Simulation summary

Crystal	Symmetry	Functional	Unit cell dimension a [Å]	c lattice constant [Å]
Na$_{5}$CrNi$_{4}$O$_{10}$	R$\bar{3}$m	PBE+U	3.009	79.88